Simulation summary

formula, symmetry, case, theory, remark, result
aluminum, "Fm-3m, no. 225", "in tension along [100], other stresses relaxed", r2SCAN, -, "transverse strain (perpendicular to the load and to [010], at 15% tensile strain) -3.0 %; transverse strain (perpendicular to the load and to [010], at 17.5% tensile strain) -3.3 %"
gas-phase reaction Al(dmap)(CH3)2 → Al(CH3N(CH2)CH2CH(CH3)O)(CH3) + CH4, -, dmap: 1-dimethylamino-2-propoxide, PBE0-D3(BJ), -, magnitude of the transition state's imaginary frequency 1389 cm-1; C-H distance in the transition state (breaking bond) 1.59 Å; Al-C distance in the transition state (breaking bond) 2.177 Å; C-H distance in the transition state (forming bond) 1.396 Å
pair of neutral P atoms in vacuum, -, "lowest electronic state found, relative to the separate atoms", scalar-relativistic MP2, not checked against measurements, interaction energy (0.125 Å apart) 11337.8 eV; interaction energy (0.15 Å apart) 8304.2 eV; interaction energy (0.2 Å apart) 4821.0 eV; interaction energy (0.25 Å apart) 3030.0 eV; interaction energy (0.3 Å apart) 2042.3 eV; interaction energy (0.35 Å apart) 1466.0 eV
O loss from CH3NC(CH3)(O)NCH3* to give Me-amd* + O* on the Ir(111) facet, -, "Me-amd: N,N'-dimethylacetamidinate", r2SCAN+rVV10//rev-vdW-DF2, not checked against measurements, reaction energy (each species adsorbed separately) -0.99 eV
one Cu adatom on free-standing monolayer 1H-MoS2 with one Mo replaced by Nb, -, -, RPBE on r2SCAN+rVV10 geometries, the same calculation in r2SCAN+rVV10 missed its lab check, "binding energy (at its deepest site, against the free atom, positive if bound) 2.47 eV; energy relative to the free atom (at the transition state for passing through) 2.62 eV; energy relative to an adatom on the pristine sheet (at its deepest site) -1.69 eV; energy relative to an adatom on the pristine sheet (at the transition state for passing through) 3.39 eV"
[Ni(C6H15NO3)(H2O)2]2+ (solvent: water), -, "octahedral, triplet, ligand bound by 3 alcohol OH and 1 amine N, protonated at coordinated alcohol O ×3; ligand, in any protonation state: triethanolamine", B3LYP-D4/C-PCM with no outer waters, -, highest harmonic wavenumber 3829 cm-1
clean (0001) facet of Ru, -, "isopropoxodimethylaluminium adsorbed on a full inhibitor layer of acetic acid (bound by AcOH → C2H3O2* + ½ H2; 7.6 per nm²), 1.57 nm² cell", transition-state theory on optB88-vdW//r2SCAN+rVV10, "not checked against measurements; the inhibitors move aside, over an unknown barrier; with estimated vibrations", Arrhenius activation energy of molecular desorption (250 °C) 1.04 eV; log10 of the rate constant of molecular desorption in s⁻¹ (150 °C) 7.2; log10 of the rate constant of molecular desorption in s⁻¹ (250 °C) 9.6; log10 of the rate constant of molecular desorption in s⁻¹ (350 °C) 11.2
low-density amorphous InGaZnO4 (4.75 g/cm³), -, "O atom (bonded to 2 Ga and 1 Zn; 2.78 Å from the defect) at an O vacancy holding one H (charge +1; as H on metal; the missing O was bonded to 1 In, 2 Ga and 1 Zn; nearest metals Ga at 1.9 Å, Ga at 2.2 Å, In at 2.3 Å, Zn at 2.5 Å and Ga at 3.0 Å)", r2SCAN, "not checked against measurements; a learned potential made the glass; without the cell's charged background, about 0.2 eV higher per unit of positive charge; with the core hole its sign may differ", initial-state O 1s binding-energy shift (relative to its element's mean in the defect-free film) -0.22 eV; initial-state O 1s binding-energy shift (relative to the same atom without the defect) 0.10 eV